First-principles data

[r2SCAN] La₂CuGa₃ in Fmmm: spectral reflectance R(λ) at 450 nm = 45 %, spectral reflectance R(λ) at 550 nm = 44 %, spectral reflectance R(λ) at 633 nm = 43 %, spectral reflectance R(λ) at 650 nm = 43 %
[r2SCAN] RbBi(SCN)₄ in P2₁2₁2: C–N nearest-neighbor distance = 1.18 Å, C–S nearest-neighbor distance = 1.60 Å, Bi–N nearest-neighbor distance = 2.33 Å, Rb–N nearest-neighbor distance = 3.16 Å
[r2SCAN] Ti₂Nb₂GaC₃ in P6₃/mmc: barycentre of the filled part of the Ga 4p band referenced to the Fermi energy = -2.41 eV, per-atom electron population of the occupied C(2p) states = 3.3, barycentre of the filled part of the C 2p band referenced to the Fermi energy = -4.02 eV
[r2SCAN] MgPd5Ga in P4/mmm: Pd–Ga nearest-neighbor distance = 2.50 Å, Mg–Pd nearest-neighbor distance = 2.77 Å, first-neighbor distance r(Pd–Pd) = 2.77 Å
[r2SCAN] MnCo6As4 in P-6m2: Mn magnetic moment = 4.18 μB
[r2SCAN] LaCoSn₃ in I4mm (remark: metallic, and in good metals electrons carry most of the heat): bulk/shear modulus ratio = 2.21, longitudinal acoustic velocity = 4.04 km s⁻¹, transverse elastic wave velocity vt = 2.15 km s⁻¹, vm = 2.40 km s⁻¹, θ_Debye = 248 K, minimum lattice thermal conductivity = 0.56 W/m·K
[r²SCAN+rVV10] Cd3In2S6 in R3: conduction-band effective mass = 0.22 mₑ
[r2SCAN] Ca₂YAu in P4mm: absorptive part of the interband relative permittivity at 0.5 eV = 74, absorptive part of the interband relative permittivity at 0.75 eV = 48, absorptive part of the interband relative permittivity at 1 eV = 27, absorptive part of the interband relative permittivity at 1.25 eV = 20, absorptive part of the interband relative permittivity at 1.5 eV = 18, absorptive part of the interband relative permittivity at 2 eV = 7.4